Computed values

Formula & Space group & System & Theory & Remark & Vertical photoionization energy for electron emission from charge state -2 [eV] & Vertical emission energy for radiative capture of a hole by the defect in charge state -2 [eV] \\
\hline
β-trisilicon tetranitride & P6$_3$/m, #176 & $\mathrm{O_{N}}$-$\mathrm{H_{i}}$, on the N site with 3 Si neighbours at a mean 1.74 Å, net spin 1 μB at charge -1 and 0 μB at charge -2, in a metastable form at charge -1 & hybrid DFT (HSE06) & one charge is never the lowest (negative U); it has rearranged away from the named sites; the pair isn't bound at some charges; such energies were too low in their lab check & 3.65 & 2.11 \\